{"compound": "Al32AsP31", "space_group": "Pm", "method": "r²SCAN", "modulus of rigidity (G) [GPa]": 49, "tensile modulus [GPa]": 123}
{"compound": "TiTa6V12WS38", "space_group": "P1", "method": "r²SCAN", "modulus of rigidity (G) [GPa]": 29, "tensile modulus [GPa]": 69}
{"compound": "Ni12In2AlTe2", "space_group": "I4mm", "method": "r²SCAN", "modulus of rigidity (G) [GPa]": 63, "tensile modulus [GPa]": 164}
{"compound": "Mn7Ge4", "space_group": "Cm", "method": "r²SCAN", "modulus of rigidity (G) [GPa]": 42, "tensile modulus [GPa]": 105}
{"compound": "nickel cobalt oxide (Ni₃CoO₄)", "space_group": "Pm-3m", "method": "r2SCAN+U", "modulus of rigidity (G) [GPa]": 100, "tensile modulus [GPa]": 260}
{"compound": "Ce₃P₄O₁₆", "space_group": "P-1", "method": "r2SCAN+U", "modulus of rigidity (G) [GPa]": 43, "tensile modulus [GPa]": 111}
{"compound": "barium hafnium sulfide (BaHf₁₂S₈)", "space_group": "P2₁/m", "method": "r²SCAN", "modulus of rigidity (G) [GPa]": 56, "tensile modulus [GPa]": 142}
{"compound": "Na₂BaMgP₂O₈", "space_group": "P-3", "method": "r²SCAN", "modulus of rigidity (G) [GPa]": 52, "tensile modulus [GPa]": 130}
{"compound": "stannite-type SnHgCu₂Se₄", "method": "r²SCAN", "modulus of rigidity (G) [GPa]": 22, "tensile modulus [GPa]": 58}
{"compound": "Y2W3O12", "space_group": "C2/c", "method": "r2SCAN+U", "modulus of rigidity (G) [GPa]": 39, "tensile modulus [GPa]": 100}
{"compound": "NaZr3Pd2N", "space_group": "Fd-3m", "method": "PBEsol", "modulus of rigidity (G) [GPa]": 43, "tensile modulus [GPa]": 117}
{"compound": "rubidium telluride (Rb₂Te₃)", "space_group": "Immm", "method": "LDA", "modulus of rigidity (G) [GPa]": 13, "tensile modulus [GPa]": 32}
{"compound": "titanium niobium nitride (Ti₂Nb₂N₅)", "space_group": "Cmcm", "method": "PBEsol", "modulus of rigidity (G) [GPa]": 180, "tensile modulus [GPa]": 445}
{"compound": "titanium palladium antimonide (Ti₂Pd₉Sb)", "space_group": "P4/mmm", "method": "r²SCAN", "modulus of rigidity (G) [GPa]": 73, "tensile modulus [GPa]": 193}
{"compound": "BiMn₃IO₂₄Se₇", "space_group": "P1", "method": "r²SCAN", "modulus of rigidity (G) [GPa]": 17, "tensile modulus [GPa]": 42}
{"compound": "vanadium rhenium carbide (V₃ReC₃)", "space_group": "I-43m", "method": "r²SCAN", "modulus of rigidity (G) [GPa]": 184, "tensile modulus [GPa]": 454}
{"compound": "BaSc3Os2Ge", "space_group": "P4/nmm", "method": "r²SCAN", "modulus of rigidity (G) [GPa]": 34, "tensile modulus [GPa]": 88}
{"compound": "indium hafnium nitride (In₄Hf₉N₆)", "space_group": "P-3m1", "method": "r²SCAN", "modulus of rigidity (G) [GPa]": 95, "tensile modulus [GPa]": 240}
{"compound": "lithium gallium aluminum oxide (Li₄GaAl₃O₈)", "space_group": "R-3m", "method": "r²SCAN", "modulus of rigidity (G) [GPa]": 121, "tensile modulus [GPa]": 291}
{"compound": "iridium beryllium silicide (Ir₃Be₂Si)", "space_group": "P-3m1", "method": "r²SCAN", "modulus of rigidity (G) [GPa]": 150, "tensile modulus [GPa]": 383}
{"compound": "barium platinum telluride (Ba₃PtTe₂)", "space_group": "Fddd", "method": "r²SCAN", "modulus of rigidity (G) [GPa]": 18, "tensile modulus [GPa]": 46}
{"compound": "platinum silicide (Pt₃Si)", "space_group": "C2/m", "method": "r²SCAN", "modulus of rigidity (G) [GPa]": 63, "tensile modulus [GPa]": 173}
{"compound": "Ag4TiSnS6", "space_group": "P3", "method": "r²SCAN", "modulus of rigidity (G) [GPa]": 20, "tensile modulus [GPa]": 56}
{"compound": "potassium scandium indium selenide (KSc₃In₂Se₆)", "space_group": "C2/m", "method": "r2SCAN+rVV10", "modulus of rigidity (G) [GPa]": 30, "tensile modulus [GPa]": 73}
{"compound": "Mn₂Co₅Ir₁₃ intermetallic", "space_group": "Cm", "method": "r²SCAN", "modulus of rigidity (G) [GPa]": 161, "tensile modulus [GPa]": 407}
{"compound": "Be₁₂MgC₅N₂", "space_group": "P-3m1", "method": "r2SCAN+rVV10", "modulus of rigidity (G) [GPa]": 220, "tensile modulus [GPa]": 485}
{"compound": "rhenium technetium carbide (Re₄TcC₃)", "space_group": "P3m1", "method": "r²SCAN", "modulus of rigidity (G) [GPa]": 274, "tensile modulus [GPa]": 673}
{"compound": "iron cobalt silicide (Fe₇Co₁₂Si₅)", "space_group": "C2/m", "method": "r²SCAN", "modulus of rigidity (G) [GPa]": 123, "tensile modulus [GPa]": 310}
{"compound": "cobalt titanium tantalum oxide (CoTiTa₃O₁₀)", "space_group": "P4₂nm", "method": "r²SCAN", "modulus of rigidity (G) [GPa]": 86, "tensile modulus [GPa]": 226}
{"compound": "Pd₂AgHg intermetallic", "space_group": "P4/mmm", "method": "r²SCAN", "modulus of rigidity (G) [GPa]": 36, "tensile modulus [GPa]": 100}
{"compound": "La₄Ni₃Ir intermetallic", "space_group": "P-3m1", "method": "r²SCAN", "modulus of rigidity (G) [GPa]": 13, "tensile modulus [GPa]": 34}
{"compound": "ytterbium protactinium oxide (Yb₂Pa₂O₇)", "space_group": "Fd-3m", "method": "r²SCAN", "modulus of rigidity (G) [GPa]": 67, "tensile modulus [GPa]": 167}